PET-OMat-S (machine-learned potential) run on Pd₄GeSi in No. 99 finished: cell volume per atom = 15.4 Å3/atom
DFT-LDA run on Tl₂CaGeS₄ in No. 121 (remark: doubtful: the cell is unstable against strain in DFT) finished: C11 = 60.74 GPa, C12 = 16.17 GPa, C13 = 25.31 GPa, C33 = 91.25 GPa, C44 = -13.09 GPa
r²SCAN0 run on platinum disulfide (PtS₂) in No. 227 finished: theoretical bandgap energy = 2.88 eV; vs measured: PtS2 (P-3m1): band gap 0.95 eV (layer-type structure)
r²SCAN+D3(BJ) run on Cu₂ZnSiO₄ in No. 82 finished: N(E) within ~0.2 eV of EF = 0.538 states/eV per atom
DFT-LDA run on TaW₂Ge₆ in No. 21 (remark: doubtful: it includes the strain energy of another functional's geometry) finished: ΔHf = -0.07 eV atom⁻¹
SevenNet-0 (machine-learned potential) run on BaYbB₂O₆ in No. 148 finished: ΔHf = -2.50 eV atom⁻¹
rMS-RPBEl run on Ti5MoCo4 in P4/mmm, +1.5% biaxial strain in the (110) plane, other dimensions held finished: N(E) within ~0.2 eV of EF = 1.044 states/eV per atom
r²SCAN+SOC run on Cs₃Na₃As₂ in No. 166 finished: effective mass of electrons = 0.18 m0